| Compound | Symmetry | Functional | Result |
|---|---|---|---|
| TlNiMnSe3 | P2_1/m, monoclinic | r²SCAN | Tl 6s orbital occupancy per atom 1.9; occupied Tl 6s band centre relative to EF -5.10 eV; Tl 6p orbital occupancy per atom 1.0; Ni 3d orbital occupancy per atom 8.7; occupied Ni 3d band centre relative to EF -2.20 eV; Mn 3d orbital occupancy per atom 5.3 |
| KInPuCl5 | P-1, triclinic | r²SCAN+U | Pu 5f orbital occupancy per atom 5.2; centroid of the occupied Pu 5f PDOS (E_VBM = 0) -0.61 eV; Cl 3p orbital occupancy per atom 5.5; centroid of the occupied Cl 3p PDOS (E_VBM = 0) -2.77 eV |